Computed values

| Compound | System | Functional | Remark | Result |
|---|---|---|---|---|
| m-HfO2 | W–Sr defect pair (W_Hf–Sr_Hf), charge -2, spin 1, about C1 symmetry, nucleus: Hf with 7 O at 1.95 to 2.35 Å, 3.43 Å from the atom with the most spin | DD-PBE0 on HSE06 geometries | hardly checked against measurements for such a metal; the isotropic part lacks core polarization | isotropic ¹⁷⁷Hf hyperfine coupling a 4.57 MHz; axial ¹⁷⁷Hf hyperfine coupling b (A∥ = a + 2b) 0.48 MHz |
| α-cristobalite SiO2(101) with 4.9 single silanols per nm² | O atom (in C5H13O2Si; bonded to C and Si; accepting an H bond from O; one of 2 alike) of the adsorbed product of the step O-H* + Si(nPr)(OMe)3 → O-Si(nPr)(OMe)2* + MeOH, coverage 0.61 per nm² | r2SCAN ΔSCF on r2SCAN+rVV10 geometries | not checked against measurements; the product may have lower forms | core-level O 1s binding-energy shift (relative to O bonded to C and Si in gaseous Si(nPr)(OMe)3) 0.55 eV |